r²SCAN predicts that La3SnN [P63/mmc] has an elongation of the equilibrium shape of 1.15, a flatness of the equilibrium shape of 1, a mean surface energy of the equilibrium shape of 0.86 J/m², a formation energy of a 5 nm particle of -0.951 eV per atom and a sphericity of the equilibrium shape of 0.95. r²SCAN predicts that CoPd [Cmcm] has an elongation of the equilibrium shape of 1.05, a flatness of the equilibrium shape of 1.02, a share of the equilibrium shape on its main form of face of 32 %, a mean surface energy of the equilibrium shape of 1.78 J/m², a formation energy of a 5 nm particle of 0.215 eV per atom and a sphericity of the equilibrium shape of 0.95. r²SCAN predicts that Bi2Ti2O7 [P212121] has an elongation of the equilibrium shape of 1.02 and a formation energy of a 5 nm particle of -2.333 eV per atom. r²SCAN predicts that Ta₈SbSe [Pmma] has an elongation of the equilibrium shape of 1.01, a flatness of the equilibrium shape of 21.95, a share of the equilibrium shape on its main form of face of 92 % and a sphericity of the equilibrium shape of 0.28. r2SCAN+D4 predicts that rhombohedral graphite (C) [R3̄m] has an elongation of the equilibrium shape of 1, a flatness of the equilibrium shape of 26.41, a share of the equilibrium shape on its main form of face of 93 %, a mean surface energy of the equilibrium shape of 0.51 J/m² and a sphericity of the equilibrium shape of 0.26. In experiments on C (graphite, P63/mmc), the mean surface energy is 0.11 J/m² (powder). r²SCAN gives LaO(O₂) [Cmcm] an elongation of the equilibrium shape of 1.19, a flatness of the equilibrium shape of 2.37, a share of the equilibrium shape on its main form of face of 47 %, a mean surface energy of the equilibrium shape of 0.56 J/m², a formation energy of a 5 nm particle of -2.231 eV per atom and a sphericity of the equilibrium shape of 0.78. r²SCAN predicts that Zr₃C₂Te [R3̄m] has an elongation of the equilibrium shape of 1 and a share of the equilibrium shape on its main form of face of 92 %. r2SCAN+rVV10 predicts that Ba₄Te₃ [R3̄m] has an elongation of the equilibrium shape of 1, a flatness of the equilibrium shape of 1.13, a mean surface energy of the equilibrium shape of 0.37 J/m² and a formation energy of a 5 nm particle of -1.601 eV per atom.